DFT results

HSE06 predicts that iridium on the zinc site in zinc(II) oxide (charge 0, spin 3/2, about C3v symmetry, nucleus: Ir with 4 O at 2.13 to 2.15 Å, part of the defect and with the most spin) has a net spin on the atom (in its Voronoi cell) of 2.287 electrons, a net s spin on the atom (in its PAW sphere) of 0.087 electrons, a net p spin on the atom (in its PAW sphere) of 0.031 electrons, a net d spin on the atom (in its PAW sphere) of 2.048 electrons and a net f spin on the atom (in its PAW sphere) of 0.001 electrons.
r²SCAN on HSE06 geometries gives a substitutional gold dopant complexed with a substitutional aluminum dopant in silicon (charge 0, spin 1, about C3v symmetry, nucleus: Si with 4 Si at 2.36 to 2.37 Å, 5.78 Å from the atom with the most spin, mean of 3 alike) (remark: the ground state is unsure) a net spin on the atom (in its Voronoi cell) of 0.021 electrons.
r²SCAN on HSE06 geometries gives titanium on the hafnium site complexed with lanthanum on the zirconium site in HZO [Pc, no. 7] (polar orthorhombic phase, Hf and Zr in alternate (001) planes, charge 0, spin 1/2, about C1 symmetry, nucleus: O with 2 Zr at 2.05 to 2.18 Å and 1 Hf at 2.11 Å, 2.62 Å from the atom with the most spin) (remark: a lower, rearranged state exists) a net spin on the atom (in its Voronoi cell) of 0.057 electrons.
PBEsol on HSE06 geometries gives palladium on the zirconium site in m-zirconium dioxide (charge +1, spin 1/2, about C1 symmetry, nucleus: Zr with 7 O at 2.03 to 2.39 Å, 2.39 Å from the atom with the most spin) (remark: a lower, rearranged state exists) a net spin on the atom (in its Voronoi cell) of -0.008 electrons.
HSE06 predicts that cobalt on the lanthanum site in hexagonal lanthana [P$\bar{3}$m1, no. 164] (charge +3, spin 5/2, about Cs symmetry, nucleus: La with 7 O at 2.35 to 2.69 Å, 3.97 Å from the atom with the most spin, mean of 2 alike) (remark: a lower, rearranged state exists) has a net spin on the atom (in its Voronoi cell) of 0.004 electrons, a net p spin on the atom (in its PAW sphere) of 0.002 electrons, a net d spin on the atom (in its PAW sphere) of 0.001 electrons and a net f spin on the atom (in its PAW sphere) of 0.001 electrons.
r²SCAN on HSE06 geometries predicts that sulfur on the oxygen site complexed with sulfur on the oxygen site in m-hafnia (charge -1, spin 1/2, on the O site with 3 Hf at a mean 2.08 Å and the O site with 3 Hf at a mean 2.08 Å, about C1 symmetry, nucleus: Hf with 7 O at 2.07 to 2.29 Å, 3.09 Å from the atom with the most spin) has a net spin on the atom (in its Voronoi cell) of 0.188 electrons.
PBEsol on HSE06 geometries gives Si on Y's site next to Si on Y's site in cubic Y2O3 [Ia-3] (charge +1, spin 1/2, on the Y site with 6 O at a mean 2.28 Å and the Y site with 6 O at a mean 2.28 Å, about C1 symmetry, nucleus: Si with 4 O at 1.65 to 1.70 Å, part of the defect, 3.63 Å from the atom with the most spin) (remark: this charge is never the stable one) a net spin on the atom (in its Voronoi cell) of 0.001 electrons.
HSE06 gives a gallium-on-arsenic antisite defect complexed with an arsenic-on-gallium antisite defect in gallium(III) arsenide (charge -1, spin 1/2, about C3v symmetry, nucleus: Ga with 4 As at 2.44 to 2.46 Å, 2.46 Å from the atom with the most spin, mean of 6 alike) (remark: this charge is never the stable one) a net spin on the atom (in its Voronoi cell) of 0.017 electrons, a net s spin on the atom (in its PAW sphere) of 0.002 electrons, a net p spin on the atom (in its PAW sphere) of 0.003 electrons and a net d spin on the atom (in its PAW sphere) of 0.004 electrons.
r²SCAN on HSE06 geometries gives rhodium on the silicon site in beta-silicon nitride (charge -2, spin 3/2, about Cs symmetry, nucleus: Rh with 4 N at 2.00 to 2.07 Å, part of the defect and with the most spin) a net spin on the atom (in its Voronoi cell) of 2.016 electrons.
PBEsol on HSE06 geometries gives Ga on Si's site in 3C-SiC [F-43m] (3C polytype, charge 0, spin 1/2, about C3v symmetry, nucleus: Si with 4 C at 1.86 to 1.90 Å, 1.86 Å from the atom with the most spin, mean of 3 alike) a net spin on the atom (in its Voronoi cell) of 0.005 electrons.
HSE06 predicts that gold on the silicon site in zinc-blende SiGe (an ordered alloy, charge 0, spin 1/2, about Cs symmetry, nucleus: Ge with 3 Si at 2.38 to 2.41 Å and 1 Au at 2.51 Å, with the most spin, mean of 2 alike) (remark: not the lowest state that a search found; the ground state is unsure; sensitive to the k-mesh) has a net spin on the atom (in its Voronoi cell) of 0.191 electrons, a net s spin on the atom (in its PAW sphere) of 0.013 electrons, a net p spin on the atom (in its PAW sphere) of 0.101 electrons and a net d spin on the atom (in its PAW sphere) of 0.001 electrons.
DD-PBE0 on HSE06 geometries predicts that manganese on the tin site in rutile stannic oxide [P4$_{2}$/mnm, no. 136] (charge -1, spin 2, about C2h symmetry, nucleus: Sn with 6 O at 2.00 to 2.08 Å, 3.71 Å from the atom with the most spin, mean of 2 alike) has a net spin on the atom (in its Voronoi cell) of 0.003 electrons.
PBEsol on HSE06 geometries gives the carbon–vacancy pair in germanium (at the measured lattice, charge -1, spin 1/2, about Cs symmetry, nucleus: Ge with 4 Ge at 2.44 to 2.45 Å, 6.43 Å from the atom with the most spin) (remark: sensitive to the k-mesh) a net spin on the atom (in its Voronoi cell) of 0.011 electrons.
r²SCAN on HSE06 geometries gives osmium on the gallium site in IGZO [P2/m, no. 10] (Ga and Zn ordered in rows, charge 0, spin 3/2, about Cs symmetry, nucleus: Os with 5 O at 1.95 to 2.22 Å, part of the defect and with the most spin) a net spin on the atom (in its Voronoi cell) of 2.122 electrons.
PBEsol on HSE06 geometries gives a hydrogen interstitial complexed with yttrium on the hafnium site in hafnon (hafnium orthosilicate) (charge +1, spin 1/2, about C1 symmetry, nucleus: Si with 4 O at 1.60 to 1.68 Å, 1.68 Å from the atom with the most spin) a net spin on the atom (in its Voronoi cell) of -0.005 electrons.
r²SCAN on HSE06 geometries gives N on P's site next to a vacancy of Ga in zinc-blende GaP [F-43m] (charge -1, spin 1, about C3v symmetry, nucleus: Ga with 4 P at 2.36 to 2.37 Å, 4.64 Å from the atom with the most spin, mean of 3 alike) a net spin on the atom (in its Voronoi cell) of -0.001 electrons.
PBEsol on HSE06 geometries gives a substitutional yttrium dopant in cubic diamond (carbon) (charge +2, spin 3/2, about C3v symmetry, nucleus: Y with 12 C at 2.00 to 2.61 Å, part of the defect, 2.0 Å from the atom with the most spin) (remark: the ground state is unsure) a net spin on the atom (in its Voronoi cell) of 0.284 electrons.
r²SCAN on HSE06 geometries gives gallium on the aluminum site complexed with fluorine on the oxygen site in θ-aluminum oxide [C2/m, no. 12] (charge 0, spin 1/2, on the Al site with 4 O at a mean 1.77 Å and the O site with 3 Al at a mean 1.83 Å, about Cs symmetry, nucleus: F with 2 Al at 1.85 Å, part of the defect, 2.21 Å from the atom with the most spin) (remark: this charge is never the stable one) a net spin on the atom (in its Voronoi cell) of 0.117 electrons.
PBEsol on HSE06 geometries predicts that an oxygen interstitial complexed with sulfur on the oxygen site in α-quartz silicon dioxide (charge +1, spin 1/2, about C1 symmetry, nucleus: Si with 3 O at 1.57 to 1.59 Å and 1 S at 2.17 Å, 2.17 Å from the atom with the most spin) has a net spin on the atom (in its Voronoi cell) of 0.005 electrons.